Computed values

formula	symmetry	case	method	density of electronic states g(E) within roughly 0.4 eV on either side of the Fermi level [states/eV per atom]
SrGa2	P6/mmm	neutral Ga vacancy, 24-atom cell	r²SCAN	0.402